Calculated properties

formula & symmetry & method & result \\
\hline
Sc₇C₂Sb₃ & Cmmm, no. 65 & r2SCAN & largest spin magnetic moment in an atom-centered sphere 0.28 μ_B \\
MnRhP₂ & Pmc2₁, no. 26 & r2SCAN & largest spin magnetic moment in an atom-centered sphere 2.52 μ_B; energy difference E_non-AM − EAM between the most stable non-altermagnetic and altermagnetic orders -80 meV per magnetic atom \\
PbMgNiO₄ & Imma, no. 74 & r2SCAN+U & largest spin magnetic moment in an atom-centered sphere 1.70 μ_B; energy difference E_non-AM − EAM between the most stable non-altermagnetic and altermagnetic orders -8.5 meV per magnetic atom \\
MgZr₅Zn₃ & P6₃/mcm, no. 193 & r2SCAN & largest spin magnetic moment in an atom-centered sphere 0.57 μ_B; mean spin-splitting energy over the uppermost 1 eV of the occupied bands 0.034 eV; avg. spin splitting (CBM to CBM + 1 eV) 0.034 eV; max. current spin polarization P_max 0.0 %; energy difference E_non-AM − EAM between the most stable non-altermagnetic and altermagnetic orders 17 meV per magnetic atom \\
CsGdS2 & R-3m & r2SCAN+rVV10 & largest spin magnetic moment in an atom-centered sphere 6.97 μ_B \\
MnFe₂Ru & F4̄3m, no. 216 & r2SCAN & largest spin magnetic moment in an atom-centered sphere 3.39 μ_B \\
MnCr₂TaO₈ & Cmmm, no. 65 & r2SCAN+U & largest spin magnetic moment in an atom-centered sphere 2.55 μ_B \\
Co₂ZrSi & Cmcm, no. 63 & r2SCAN & largest spin magnetic moment in an atom-centered sphere 1.32 μ_B; energy difference E_non-AM − EAM between the most stable non-altermagnetic and altermagnetic orders -53 meV per magnetic atom \\
Cs2LiCrH6 & P-3m1 & r2SCAN & largest spin magnetic moment in an atom-centered sphere 2.15 μ_B \\
Ni₅Sb & Cmme, no. 67 & r2SCAN & largest spin magnetic moment in an atom-centered sphere 0.57 μ_B \\
La5Co2Sn & I4/mcm & r2SCAN & largest spin magnetic moment in an atom-centered sphere 1.16 μ_B; energy difference E_non-AM − EAM between the most stable non-altermagnetic and altermagnetic orders -23 meV per magnetic atom \\
Tl2MgUSe4 & P2/m & r2SCAN+rVV10 & largest spin magnetic moment in an atom-centered sphere 2.01 μ_B \\
Cs₂RhU₃O₁₂ & R3̄m, no. 166 & r2SCAN & largest spin magnetic moment in an atom-centered sphere 0.50 μ_B \\
Gd₂O₂Te (gadolinium oxytelluride) & I4/mmm, no. 139 & r2SCAN & largest spin magnetic moment in an atom-centered sphere 6.85 μ_B \\
Rb₂CdNiF₆ & Fm3̄m, no. 225 & r2SCAN+U & largest spin magnetic moment in an atom-centered sphere 1.75 μ_B \\
V6O5F19 & P1 & r2SCAN+U+rVV10 & largest spin magnetic moment in an atom-centered sphere 0.73 μ_B \\